Simulation summary

bismuth (space group C2/m, no. 12) by r²SCAN+rVV10 => formation energy 0.07 eV per atom
Li₄O (space group P3̄m1, no. 164) by r2SCAN => density 1.06 g/cm³, energy above competing phases 15 meV/atom, cohesive energy 3.00 eV/atom, states at Fermi level 0.19 per eV per atom
Mn₂CrBa₂P₂O₂ (space group I4/mmm, no. 139), start: r²SCAN by spin-polarised G0W0 from r²SCAN => margin from the conduction edge up to the lowest empty d level by G0W0 from r2SCAN 0.00 eV
Mg4VO5 (space group C2/m) by r²SCAN+U => formation energy -2.86 eV per atom